DFT results

According to DFT-HSE06, interstitial O atom in the vicinity of the a-HfO<sub>2</sub>/a-SiO<sub>2</sub> interface (amorphous HfO<sub>2</sub> layer, 0.3 Å away from interface 2, bonded to 2 oxygen when the charge is +2, and to 1 hafnium and 1 silicon when it is -2) (remark: one site in one model; shallow levels aren't counted; includes a wider rearrangement of the stack; probably a metastable form; its depth differs with its charge) has a preferred charge state for a Fermi level at the valence band top of amorphous HfO<sub>2</sub> of 2 e and a stable charge q with the Fermi energy at the amorphous HfO<sub>2</sub> conduction-band edge of -2 e.